Calculated properties

Sr2MnV2O8(OH) (space group P21); r²SCAN+U; V/N: 12.6 Å^3/atom
BaCuAsSe3 (space group #11); r²SCAN+rVV10 shifted to the HSE06 gap; refractive index at 589 nm in a direction 31° from the a axis: 3.56; refractive index (589 nm, 48° from c): 4.11; refractive index along the b axis at 589 nm: 4.14
Ba6Ag2Al (space group Fmmm); r²SCAN+rVV10; DOS at the Fermi level: 0.92 per eV per atom
CaLaGa3OS6 (space group P21); r2SCAN; electron mass 23° off the a-axis: 0.76 m0; effective electron mass in the b direction: 0.90 m0; m_e* at 10° from [101]: 1.2 m0
Hf2ZrTaFe8 (space group #156); r2SCAN; V/N: 14.4 Å^3/atom
ReAlSi (space group #129); r²SCAN shifted to the HSE06 gap; real part of the refractive index at 589 nm with the electric field perpendicular to c: 4.23; index of refraction for c-polarized light (589 nm): 4.79
TiVZn (space group #11); r2SCAN; DOS at the Fermi level: 0.45 per eV per atom
C8H24FeGe4N2S10 (space group #82); r²SCAN+rVV10; bulk elastic modulus: 19 GPa
LaW2Ge2C (space group #123); r2SCAN; V_zz at the Ge nucleus: 5.84 ×10²¹ V/m²; EFG asymmetry parameter η at the Ge site: 0.00; absolute value of eQV_zz/h at the germanium nucleus: 27.7 MHz; highest ν_NQR(Ge): 4.61 MHz; V_zz at the C nucleus: 2.67 ×10²¹ V/m²; EFG asymmetry parameter η at the C site: 0.00
PrPdSn (space group Pnma); r2SCAN; ε″ (interband, 3 eV): 10; ε″ (interband, 5 eV): 7.4
Mo2Rh9Cu (space group #123); r2SCAN; spectral width of the indefinite-permittivity range: 0.00 eV; mean imaginary dielectric constant ε₂ due to interband transitions at wavelengths of 800 to 2500 nm: 83
Ca6N3Se (space group #11); r2SCAN; V_zz at the Se nucleus: -10.3 ×10²¹ V/m²; EFG asymmetry parameter η at the Se site: 0.33
YMg2Ag3 (space group P4/mmm); r2SCAN; first-neighbor distance r(Mg–Ag): 2.87 Å; first-neighbor distance r(Y–Ag): 3.14 Å
Tl3Hg2USe6 (space group C2/m); r²SCAN+rVV10; electron occupation of the 5f subshell per uranium atom: 2.9; occupied U 5f band centre relative to the VBM: -0.70 eV; electron occupation of the 4p subshell per selenium atom: 4.5; occupied Se 4p band centre relative to the VBM: -2.03 eV
C11H20PPd (space group P-1); r²SCAN+rVV10; V_zz at the P nucleus: -7.72 ×10²¹ V/m²; EFG asymmetry parameter η at the P site: 0.14
copper(II) tantalate (space group #2); r2SCAN; formation energy from the elements: -2.51 eV per atom
CsK2CeBr8 (space group #10); r²SCAN+rVV10; V_zz at the Cs nucleus: -1.72 ×10²¹ V/m²; EFG asymmetry parameter η at the Cs site: 0.86; absolute value of eQV_zz/h at the cesium nucleus: 0.143 MHz; highest ν_NQR(Cs): 0.028 MHz; V_zz at the K nucleus: 1.01 ×10²¹ V/m²; EFG asymmetry parameter η at the K site: 0.94
RhSn (space group #191); r2SCAN; first-neighbor distance r(Rh–Sn): 2.69 Å
Ca4Ru6O19 (space group #197); r2SCAN; Pugh ratio (K/G): 2.83; speed of longitudinal sound waves: 5.72 km/s; transverse sound velocity: 2.80 km/s; average sound velocity: 3.15 km/s; Debye temperature T_D: 400 K; lower limit of lattice thermal conductivity: 1.1 W m-1 K-1
CaLaCrWO6 (space group #7); r2SCAN; T_Curie: 367 K; mean-field transition temperature T_MF: 498 K; Weiss temperature: -386 K; spin-wave bandwidth: 158 meV; spin stiffness D: 1460 meV Å²; A_ex: 4.9 pJ/m
La5Mg4Al (space group #123); r2SCAN (remark: metallic, and in good metals electrons carry most of the heat); Pugh ratio (K/G): 1.68; speed of longitudinal sound waves: 3.83 km/s; transverse sound velocity: 2.20 km/s; average sound velocity: 2.45 km/s; Debye temperature T_D: 232 K; lower limit of lattice thermal conductivity: 0.47 W m-1 K-1
Hg6As2ICl2 (space group #2); r²SCAN+rVV10; formation energy from the elements: -0.25 eV per atom
NaCaPuCl6 (space group #163); r²SCAN+rVV10; electron effective mass for density of states calculations: 24 m0; CB effective density of states at 300 K: 3e+21 cm⁻³; energy distance to the next-lowest conduction band with the same spin orientation: 0.00 eV; separation between the spin-up and spin-down conduction band minima: 1.64 eV; valence band DOS mass: 26 m0; effective density of states at the valence band edge at 300 K: 3.3e+21 cm⁻³
ScMgPt2Ga2 (space group #164); r2SCAN; calculated SOC-corrected band gap: 0.00 eV
K3Y3SnS8 (space group #166); r²SCAN+rVV10 shifted to the HSE06 gap; calculated onset–gap separation (E_onset − E_gap): 0.16 eV; photon energy at which the direct absorption coefficient reaches 10 μm⁻¹: 3.41 eV; direct absorption coefficient at 589 nm: 1.5 per μm; maximum theoretical PV efficiency for a 0.5-micrometer-thick absorber (direct absorption only): 21.9 %
SrSbS2I (space group #11); HSE06; calculated minimum direct band gap: 2.80 eV; calculated SOC-corrected band gap: 2.37 eV; calculated lowest direct energy gap with spin–orbit effects: 2.73 eV
CaScNi2Al4 (space group #38); r2SCAN; formation energy from the elements: -0.56 eV per atom
ErCo2Ge2 (space group #139); r2SCAN; electron occupation of the 5d subshell per erbium atom: 2.2; barycentre of the filled part of the Er 5d band referenced to the Fermi energy: -2.97 eV; electron occupation of the 3d subshell per cobalt atom: 8.0; barycentre of the filled part of the Co 3d band referenced to the Fermi energy: -1.93 eV; electron occupation of the 4s subshell per germanium atom: 1.3; barycentre of the filled part of the Ge 4s band referenced to the Fermi energy: -9.51 eV
CsCl-type GdCu; r2SCAN; first-neighbor distance r(Gd–Cu): 3.02 Å
NiRhPtZn (space group #119); r2SCAN; formation energy from the elements: -0.29 eV per atom
PrAg2Si2 (space group #139); r2SCAN (remark: metallic, and in good metals electrons carry most of the heat); Pugh ratio (K/G): 1.66; speed of longitudinal sound waves: 5.07 km/s; transverse sound velocity: 2.93 km/s; average sound velocity: 3.25 km/s; Debye temperature T_D: 361 K; lower limit of lattice thermal conductivity: 0.84 W m-1 K-1
FeWO3F2 (space group #63); r²SCAN+U shifted to the HSE06 gap; static refractive index n(0): 1.95; optical permittivity ε_opt: 3.81; optical constant n at 589 nm: 2.01; static electronic birefringence: 0.089; 589 nm birefringence: 0.102; photon energy at which the direct absorption coefficient reaches 1 μm⁻¹: 3.37 eV